Compound, Space group, Case, Theory, Electron affinity [eV]
tetragonal SrC2, I4/mmm, "(110) surface, 5.8 Å film", HSE06@PBE, 2.3
Ga₂AlN₃(112̄0) surface, "P3m1, No. 156", 4.8 Å film, PBE, 4.1
ZrSeTe, R3m, "sheet, 2 layers", rSCAN, 5.3
CdSb-type zinc monoantimonide(001) surface, -, 4.0 Å film, HSE06@PBE, 3.5